{"formula": "NaHgCl3 (sodium trichloromercurate)", "sg": "Pnma, #62", "xc": "r2SCAN+rVV10", "valence-band separation Ev1 − Ev2 [eV]": 0.00}
{"formula": "Nb2AlB6", "sg": "P6/mmm", "xc": "r2SCAN", "ρλ product along the least favorable axis [×10⁻¹⁶ Ω m²]": 11.9}
{"formula": "Sn2Ta5Si", "sg": "I4/mcm, #140", "xc": "r2SCAN", "real part of the dielectric function at 633 nm": 3.6, "imaginary part of the relative permittivity at 633 nm": 23}
{"formula": "CuPd5Ni4", "sg": "P4/mmm, #123", "xc": "r2SCAN", "volume [A^3/atom]": 13.0}
{"formula": "CaZn3C4O12", "sg": "R32, #155", "xc": "r2SCAN", "CBM effective mass [m0]": 1.00}
{"formula": "La2Au6Ga", "sg": "P-3m1", "xc": "r2SCAN", "bare Drude plasma energy [eV]": 4.43, "lowest bare plasma energy over all polarisations [eV]": 4.31, "lowest volume plasmon energy Ep [eV]": 11.35, "negative of the ratio of the real to the imaginary part of the permittivity at 633 nm": 0.49, "solar-weighted absorptance of an optically thick sample [%]": 34, "visible light transmission (VLT) through a 10 nm film [%]": 28}
{"formula": "GaMoTi3", "sg": "Cmcm, #63", "xc": "r2SCAN", "real part of the dielectric function at 633 nm": 0.85, "imaginary part of the relative permittivity at 633 nm": 29}
{"formula": "C3H8N10O4", "sg": "P-1, #2", "xc": "r2SCAN+rVV10", "minimum hydrogen–nitrogen bond distance d_min [angstrom]": 1.01, "minimum oxygen–nitrogen bond distance d_min [angstrom]": 1.22, "minimum carbon–nitrogen bond distance d_min [angstrom]": 1.33, "N–N nearest-neighbor distance [angstrom]": 1.33}
{"formula": "C13H14BrN3O2", "sg": "P-1, #2", "xc": "r2SCAN+rVV10", "first-order pressure coefficient of the electronic gap [meV/GPa]": -32.4, "theoretical band gap volume deformation potential [eV]": 0.46, "theoretical dE_g^dir/d ln V [eV]": 0.14, "hydrostatic bulk modulus [GPa]": 14.2}
{"formula": "CuNi2MnN", "sg": "P4/mmm, #123", "xc": "r2SCAN", "EFG tensor eigenvalue Vzz for N [×10²¹ V/m²]": -2.27, "nitrogen electric field gradient (EFG) asymmetry parameter": 0.00, "N NQCC (absolute value) [MHz]": 1.12, "maximum nitrogen nuclear quadrupole resonance (NQR) frequency [MHz]": 0.841}
{"formula": "C28H8F10S4", "sg": "P-1", "xc": "r2SCAN+rVV10", "average Bader charge of C [e]": 0.18, "average Bader charge of H [e]": 0.09, "average Bader charge of S [e]": 0.26, "average Bader charge of F [e]": -0.67}
{"formula": "Tl5Te2Br", "sg": "I4/mcm, #140", "xc": "r2SCAN+rVV10", "EFG tensor eigenvalue Vzz for Te [×10²¹ V/m²]": 4.88, "tellurium electric field gradient (EFG) asymmetry parameter": 0.11, "EFG tensor eigenvalue Vzz for Br [×10²¹ V/m²]": 2.83, "bromine electric field gradient (EFG) asymmetry parameter": 0.00, "Br NQCC (absolute value) [MHz]": 21.1, "maximum bromine nuclear quadrupole resonance (NQR) frequency [MHz]": 10.5}